Simulation summary

formula  space group  case  method  remark  result
perovskite BaSnO3  -  (001) film at +2% biaxial strain, space group P4/mmm  r²SCAN+rVV10  not checked against measurements  effective coordination number of Sn 6; largest displacement of Sn from its ideal site 0.00 Å; largest displacement of O from its ideal site 0.00 Å
monoclinic HfO2  P21/c  N on O's site, on the O site with 3 Hf neighbours at a mean 2.08 Å, net spin 1 μB at charge 0 and 0 μB at charge -1, in a metastable form at charge -1  DD-r²SCAN + one-dimensional multiphonon theory with HSE06 coupling  one charge is never the lowest (negative U); the host also self-traps holes; from an extrapolated curve; other routes probably dominate; near or past the s-wave limit, so it only shows fast capture; such values missed their lab check badly, and real capture can be far faster  direct multiphonon capture cross-section at 300 K (hole capture at charge -1) 5.4e-18 cm²
wurtzite GaN with Dy on 25% of the cation sites  -  stress-free, one quasi-random Ga36Dy12N48 cell, single domain  GGA-PBEsol  not checked against measurements  piezoelectric constant e33 1.53 C/m²; piezoelectric constant e31 -0.59 C/m²; piezoelectric constant e15 -0.32 C/m²; piezoelectric constant e31,f of a clamped film -1.31 C/m²
Ge5 Ir3 La2  Ibam, No. 72  DFT-r2SCAN optimised structure, c0 < a0 < b0  HSE  -  ballistic conductance per area (across the (001) plane) 0.228 ×10¹⁵ S/m²; ballistic conductance per area (across the (100) plane) 0.199 ×10¹⁵ S/m²; ballistic conductance per area (across the (010) plane) 0.219 ×10¹⁵ S/m²; ballistic conductance per area (across the (110) plane) 0.221 ×10¹⁵ S/m²; ballistic conductance per area (across the (101) plane) 0.221 ×10¹⁵ S/m²; ballistic conductance per area (across the (011) plane) 0.234 ×10¹⁵ S/m²
dissociation of SiCl2OC(CH3)(CHC(CH3)(O))* into SiClOC(CH3)(CHC(CH3)(O))* and Cl* on Si-terminated RhSi(011) (MnP structure, b < a < c setting)  -  -  harmonic transition-state theory on RPBE//rev-vdW-DF2  -  log10 of the forward rate constant in s⁻¹ (200 °C) 12.8; log10 of the forward rate constant in s⁻¹ (300 °C) 12.9; log10 of the forward rate constant in s⁻¹ (400 °C) 12.9; log10 of the backward rate constant in s⁻¹ (300 °C, per site at unit coverages) 4.9
the reaction CH3C(CH2)(CH3)NH2* → CH3C(CH)(CH3)NH2* + H* on Ir(111)  -  -  optB88-vdW//rev-vdW-DF2  not checked against measurements  reaction energy (each species adsorbed separately) -0.17 eV
BN  F-43m  in tension along [110], other stresses relaxed  r²SCAN  -  transverse strain (perpendicular to the load and to [001], at 1% tensile strain) 0.0 %; transverse strain (perpendicular to the load and to [001], at 2.5% tensile strain) 0.0 %; transverse strain (perpendicular to the load and to [001], at 5% tensile strain) 0.0 %; transverse strain (perpendicular to the load and to [001], at 7.5% tensile strain) -0.1 %; transverse strain (perpendicular to the load and to [001], at 10% tensile strain) -0.1 %; transverse strain (perpendicular to the load and to [001], at 12.5% tensile strain) -0.2 %
an extra Rh atom in amorphous Si3N4  -  charge 0, mean over cells' lowest sites  HSE06 on r²SCAN geometries  not checked against measurements; a learned potential made the glass; the guest binds to a flaw of the glass in some cells  solution energy (against a free Rh atom) -3.20 eV
the reaction HF* → F* + H* on Ni/Si-terminated NiSi(010) (axes b < a < c)  -  -  rev-vdW-DF2  not checked against measurements  reaction energy (each species adsorbed separately) -1.82 eV
gas-phase abstraction Ir(EtCp)(chd) + CH3 → Ir(cyclo[CH2CHCHCHCHCH])(EtCp) + CH4  -  chd: 1,3-cyclohexadiene  transition-state theory with Eckart tunneling on PW6B95-D3(BJ)//ωB97X-D3(BJ)  not checked against measurements  log10 of the rate constant in cm³ molecule⁻¹ s⁻¹ (100 °C, high-pressure limit) -16.4; log10 of the rate constant in cm³ molecule⁻¹ s⁻¹ (200 °C, high-pressure limit) -15.8; log10 of the rate constant in cm³ molecule⁻¹ s⁻¹ (300 °C, high-pressure limit) -15.4; log10 of the rate constant in cm³ molecule⁻¹ s⁻¹ (400 °C, high-pressure limit) -15.1
Sn:ZrO2, tetragonal P42/nmc, 6.25% cation-site substitution with 1.56% O-site vacancies that are not charge-compensated  -  zero stress, one Zr30Sn2O63 special quasirandom structure (SQS)  DFT-LDA  not checked against measurements  mean optical permittivity 5.66
Si(110) surface with each topmost Si atom bonded to one H atom  -  etch step (*Si)(*SiH)SiH2 + H(g) → (*SiH)SiH3 + *Si• (H• breaking the Si-Si back bond; once the site has reacted with 1 H2), A_cell = 1.25 nm²  r²SCAN+rVV10  this method missed its lab check on barriers; for an etchant aimed at that atom, though a free one may go elsewhere; no saddle was found; semilocal DFT tends to lower or remove radicals' barriers  activation barrier (from the start of the path) 0.00 eV
Ru(0001) (clean surface)  -  reaction Si(nPr)Cl3 → SiC3H7Cl* + Cl* + Cl* (in which further bonds part too; Si(nPr)Cl3 = trichloro(propyl)silane), in-plane cell area 1.01 nm²  r²SCAN+rVV10  not checked against measurements; other bonds change too  reaction energy (from the separated reactants to the adsorbed products, with the surface annealed) -4.07 eV
reaction Ti(CH3CH(CH3)O)4(NH2)* → Ti(CH3CH(CH3)O)4(NH)* + H* on N/Ti-terminated TiN(100)  -  -  harmonic transition-state theory on rev-vdW-DF2  this method missed its lab check on barriers  log10 of the forward rate constant in s⁻¹ (200 °C) 0.3; log10 of the forward rate constant in s⁻¹ (300 °C) 2.6; log10 of the forward rate constant in s⁻¹ (400 °C) 4.2; log10 of the backward rate constant in s⁻¹ (300 °C, per site at unit coverages) 8.8
α-AlF3(01-12), 5c site  -  reaction Al* + 3 F* + H(Me2amd)(g) → Al vacancy + AlF2(Me2amd)(g) + HF(g) (Me2amd = N,N'-dimethylacetamidinate) at a top Al atom (originally bonded to 5 F), 1.92 nm² slab cell  HSE06-D3(BJ)//r²SCAN+rVV10  r2SCAN+rVV10 missed its lab check on which materials etch  overall reaction energy per atom removed 4.75 eV
third transition state in the aqueous cleavage of the Si-Si bond of Si(OH)3-SiH2OH (a cluster model of silicon) by HF  -  3 further explicit waters, etchant at 1 mol/L, associative path; at this point: 2 H transfers  ωB97M-V/SMD//B3LYP-D4  -  intrinsic atomic orbital charge on the central Si 1.97 e; intrinsic atomic orbital charge on the leaving Si 0.40 e
aqueous conversion of [Sc(OH)(H2O)5]²⁺ (octahedral, singlet) to [Sc(OH)(H2O)7]²⁺ (dodecahedral, singlet)  -  water in the balanced reaction taken as liquid  ωB97M-V/SMD//B3LYP-D4 with 12 explicit outer waters and a learned potential's vibrations  not checked against measurements; unsure by about 10 kJ/mol  standard Gibbs energy change at 25 °C 13.0 kJ/mol
surface step Ru(CO)5(ads) → Ru(CO)4(ads) + CO(ads) on CsCl-structured RuSi(110) with mixed Ru/Si termination  -  -  optB88-vdW//rev-vdW-DF2  the same calculation in rev-vdW-DF2 missed its lab check; it probably has a faster way to split; further bonds break past the saddle  activation barrier from the adsorbed reactant 0.24 eV; energy of the transition state relative to the gas-phase reactant -1.78 eV
single-layer NbOBr2 with the NbOI2-type structure  -  under +2% biaxial strain, relaxed from a polar initial structure  r²SCAN+rVV10  not checked against measurements  shortest Nb-O distance (Nb with 6 neighbors) 1.80 Å; longest Nb-O distance (Nb with 6 neighbors) 2.15 Å; shortest Nb-Br distance (Nb with 6 neighbors) 2.59 Å; longest Nb-Br distance (Nb with 6 neighbors) 2.69 Å
charge-compensated Ca-doped tetragonal Hf0.5Zr0.5O2 (P42/nmc) with Ca on 3.12% of cation sites and vacancies on 1.56% of O sites  -  εxx = εyy = 0% referred to the polar phase's (111) plane, this phase's own lowest-energy orientation, one SQS realization, Zr16Hf15CaO63  GGA-PBEsol  not checked against measurements  shortest edge of the pseudocubic cell 5.064 Å; middle edge of the pseudocubic cell 5.064 Å; longest edge of the pseudocubic cell 5.177 Å
gaseous Mg(NH2)(OiPr)  -  name: amido(isopropoxo)magnesium  PBE0-D3(BJ)//ωB97X-D3(BJ)  not checked against measurements  vertical ionization energy 8.38 eV; adiabatic ionization energy 8.41 eV; adiabatic electron affinity 0.45 eV; anion vertical detachment energy 1.06 eV
bare CoSi2(111), ending in a Si-Co-Si trilayer  -  O atom (bonded to Mo, and to Si and Co of the surface; one of 2 alike) of intact adsorbed MoO2Cl2, coverage 0.91 per nm²  PBEsol ΔSCF on r²SCAN+rVV10 geometries  not checked against measurements; partly dissociated, with a bond stretched by over 18%  core-level O 1s binding-energy shift (relative to O bonded to Mo in gaseous MoO2Cl2, after adding the adsorbate-free surface's work function) -2.68 eV
gaseous Ga(iPr)  -  name: isopropylgallium  CCSD(T)//ωB97X-D3(BJ)  -  vertical ionization energy 7.45 eV
aqueous equilibrium [Cu(H2O)4]⁺ + C10H12N2O8⁴⁻ ⇌ [Cu(C10H12N2O8)(H2O)]³⁻ + 3 H2O  -  ligand, in any protonation state: ethylenediaminetetraacetate  r²SCAN-D4/SMD//B3LYP-D4 with 12 explicit outer waters  the same calculation in ωB97M-V/SMD missed its lab check; the method's mean absolute error on like measurements is 1.9 log units  log10 of the binding constant at 25 °C 20.4